Computed values

amorphous Hf2Ta2O9 on GaN | r²SCAN with hybrid band edges (remark: a learned potential made the glass) | ΔE$_v$ (barrier for holes): 1.34 eV
Nb$_3$Hf/amorphous SiO$_2$ | r²SCAN with HSE06 band edges (remark: a learned potential made the glass; doubtful) | barrier height Φ$_{Bp}$: 5.45 eV
Al(100) [Fm-3m] contact to CsPbCl$_3$(100) [Pm-3m], fit 3 | r²SCAN+rVV10 with HSE06 band edges (remark: this method failed a lab check: a barrier's change between two metals on one substrate) | barrier height Φ$_{Bp}$: 0.893 eV
Ti$_3$Pt/amorphous HfSiO$_4$ | r²SCAN with HSE06 band edges (remark: a learned potential made the glass; doubtful) | barrier height Φ$_{Bp}$: 4.81 eV
amorphous SiO$_{1.71}$N$_{0.19}$ on 4H-SiC | r²SCAN with hybrid band edges (remark: a learned potential made the glass) | ΔE$_v$ (barrier for holes): 2.27 eV
InRu/amorphous HfO$_2$ | r²SCAN with HSE06 band edges (remark: a learned potential made the glass; doubtful) | barrier height Φ$_{Bp}$: 3.92 eV
Sc3Mo on amorphous HfO2 | r²SCAN with HSE06 band edges (remark: a learned potential made the glass; doubtful) | barrier height Φ$_{Bp}$: 4.54 eV
amorphous In$_{0.5}$Y$_{0.5}$O$_{0.91}$N$_{0.39}$ on 4H-SiC | r²SCAN with hybrid band edges (remark: a learned potential made the glass) | ΔE$_v$ (barrier for holes): 1.04 eV